r2SCAN+rVV10 run on amorphous La2Si2O7, reaction La-O + NH3 → La-NH2 + H-O of one molecule with one La-O bond, at one 2.16 Å bond picked for a low transition state and for a low product, with the attacked La bonded to 6 O, and the leaving O to 3 La at angles of 127° and 138° to the bond, before the molecule comes (remark: a learned potential made the glass) finished: Bader charge of the attacked La = 2.17 e, Bader charge of the leaving O = -1.31 e